Calculated properties

Hf2SnSb3 (space group No. 115), neutral C_i center, 24-atom supercell, referenced to the pure elements
functional: PET-MAD-S 1.6 (machine-learned potential)
defect formation enthalpy ΔHf: 1.31 eV

La8P3NTe4 (space group No. 166), neutral V_La center (next to 3 P and 3 Te), 32-atom supercell, referenced to the pure elements
functional: PBEsol
defect formation enthalpy ΔHf: 4.01 eV

Zr4VC2N3 (space group No. 44), neutral Vac_Zr center (site 3 of 4), 30-atom supercell, referenced to the pure elements
functional: r²SCAN+SOC
remark: doubtful: it includes the strain energy of another functional's geometry
defect formation enthalpy ΔHf: 4.00 eV

SnSSe, neutral Sn vacancy (next to 4 S and 2 Se) in a sheet, 24-atom cell, from the pure elements
functional: HSE06
defect formation enthalpy ΔHf: 4.26 eV

Zr2NiSi3 (space group No. 69), neutral Ni_Si center (site 2 of 2), 24-atom supercell, referenced to the pure elements
functional: PBEsol
defect formation enthalpy ΔHf: 0.41 eV

B6P3AsSb2 (space group No. 8), neutral As_B center (next to 1 P), 36-atom supercell, referenced to the pure elements
functional: r²SCAN+SOC
defect formation enthalpy ΔHf: 3.68 eV

Ba2Au5Ge3 (space group No. 115), neutral V_Ba center, 30-atom supercell, referenced to the pure elements
functional: PET-MAD-S 1.6 (machine-learned potential)
defect formation enthalpy ΔHf: 3.97 eV

Sc4AuGa3 (space group No. 25), neutral V_Sc center (next to 1 Au and 6 Ga), 32-atom supercell, referenced to the pure elements
functional: HSE06
remark: doubtful: it includes the strain energy of another functional's geometry
defect formation enthalpy ΔHf: 2.74 eV

Y2RuNi3P4 (space group No. 115), neutral P_i center, 30-atom supercell, referenced to the pure elements
functional: SOGGA11
remark: doubtful: it includes the strain energy of another functional's geometry
defect formation enthalpy ΔHf: 3.68 eV

MoSiC2 (space group No. 160), neutral Mo_i center, 32-atom supercell, referenced to the pure elements
functional: PET-MAD-S 1.6 (machine-learned potential)
defect formation enthalpy ΔHf: 2.69 eV

Pb5Sn3SSe7 (space group No. 6), neutral Se_Pb center (site 2 of 5), 32-atom supercell, referenced to the pure elements
functional: r²SCAN+SOC
remark: doubtful: it includes the strain energy of another functional's geometry
defect formation enthalpy ΔHf: 1.92 eV

MnAu14Ge (space group No. 38), neutral Mn_i center, 32-atom supercell, referenced to the pure elements
functional: MACE-MPA-0 (machine-learned potential)
defect formation enthalpy ΔHf: 1.52 eV

YPd5Sn (space group P4/mmm), neutral Y-on-Sn antisite, 28-atom cell, from the pure elements
functional: r²SCAN+SOC
defect formation enthalpy ΔHf: 0.52 eV

Fe7Ir (space group No. 139), neutral V_Ir center, 32-atom cell, Ir-rich growth conditions
functional: MS0
remark: doubtful: it includes the strain energy of another functional's geometry
defect formation enthalpy ΔHf: 3.00 eV

BaY2O4 (barium yttrium oxide) (space group No. 227), neutral V_Ba center, 28-atom supercell, referenced to the pure elements
functional: SevenNet-l3i5 (machine-learned potential)
defect formation enthalpy ΔHf: 8.10 eV

Sn2WMoS8 (space group No. 156), neutral S_Sn center (site 1 of 2), 36-atom supercell, referenced to the pure elements
functional: TM
remark: doubtful: it includes the strain energy of another functional's geometry
defect formation enthalpy ΔHf: 1.92 eV

Zr4NiCu (space group No. 124), neutral V_Cu center, 24-atom supercell, referenced to the pure elements
functional: MACE-MPA-0 (machine-learned potential)
defect formation enthalpy ΔHf: 1.32 eV

Gd3InO6 (space group No. 36), neutral In_Gd center (site 1 of 2), 40-atom supercell, referenced to the pure elements
functional: r2SCAN
remark: doubtful: it includes the strain energy of another functional's geometry
defect formation enthalpy ΔHf: 5.59 eV

Mg4Ta3MnN8 (space group No. 166), neutral Mg_Ta center, 32-atom supercell, referenced to the pure elements
functional: r2SCAN
defect formation enthalpy ΔHf: 0.43 eV

Ge2BiInTe5 (space group No. 156), neutral V_Te center (site 4 of 5), 36-atom supercell, referenced to the pure elements
functional: MACE-MPA-0 (machine-learned potential)
remark: doubtful: it includes the strain energy of another functional's geometry
defect formation enthalpy ΔHf: 1.16 eV

GaAlAsSb (space group No. 156), neutral Al_As center, 36-atom supercell, referenced to the pure elements
functional: r2SCAN
defect formation enthalpy ΔHf: 2.46 eV

Ca2SnGeSe4 (space group No. 10), neutral Li_i center, 32-atom supercell, referenced to the pure elements
functional: LDA
remark: doubtful: it includes the strain energy of another functional's geometry
defect formation enthalpy ΔHf: -0.30 eV

Ti3Ta2NbRu6 (space group No. 107), neutral Ti_Ru center (site 2 of 3), 24-atom supercell, referenced to the pure elements
functional: r2SCAN
defect formation enthalpy ΔHf: 0.10 eV

HfW2C2 (space group R-3m), neutral W-on-Hf antisite, 35-atom cell, from the pure elements
functional: r2SCAN
defect formation enthalpy ΔHf: 2.78 eV

Y2AuIn8 (space group No. 123), neutral C_i center, 33-atom supercell, referenced to the pure elements
functional: PBEsol
defect formation enthalpy ΔHf: 2.19 eV

Hf3Fe2In (space group No. 123), neutral Hf_i center, 24-atom supercell, referenced to the pure elements
functional: MS-B86bl
remark: doubtful: it includes the strain energy of another functional's geometry
defect formation enthalpy ΔHf: 7.25 eV

Na3InP2O8 (space group No. 12), neutral He_i center, 42-atom supercell, referenced to the pure elements
functional: PBEsol
defect formation enthalpy ΔHf: 0.60 eV

YSc2InN4 (space group No. 47), neutral Ar_i center, 32-atom supercell, referenced to the pure elements
functional: r2SCAN
defect formation enthalpy ΔHf: 9.77 eV

Ga4Al4As7Sb (space group No. 8), neutral V_Al center (site 4 of 4), 32-atom supercell, referenced to the pure elements
functional: LDA
remark: doubtful: it includes the strain energy of another functional's geometry
defect formation enthalpy ΔHf: 3.71 eV

In2Ga5As6Sb (space group No. 160), neutral O_i center, 42-atom supercell, referenced to the pure elements
functional: LDA
remark: doubtful: it includes the strain energy of another functional's geometry
defect formation enthalpy ΔHf: -1.25 eV

GaAlS2Se (space group No. 8), neutral Ga_Al center, 30-atom supercell, referenced to the pure elements
functional: r2SCAN
defect formation enthalpy ΔHf: 0.99 eV

RuCu3Al8 (space group No. 21), neutral Ru_Cu center (site 1 of 3), 36-atom supercell, referenced to the pure elements
functional: PBEsol
defect formation enthalpy ΔHf: 0.07 eV